Q: What does DFT (PBEsol) give for CsRbTc2F12 in R-3m?
A: The energy of mixing from CsTcF6 and RbTcF6 in the R-3m structure is 1.058 meV/atom.